* Si(110)–SiO₂ interface, Si atom (bonded to 2 O at 1.64 to 1.68 Å and 2 Si at 2.35 to 2.37 Å; 2.4 Å from the defect's centre; 0.9 Å into the Si from the interface) at a Si vacancy (charge 0; 1.0 Å into the Si from the interface) in a stack: r²SCAN ΔSCF on HSE06 geometries (remark: atoms' shifts narrowly missed their lab check; one small model of the interface; atoms move off their sites; the frozen core made Si's shifts 12% too large in test molecules) Si 2p binding energy shift with respect to the average in the interior of defect-free silicon 1.71 eV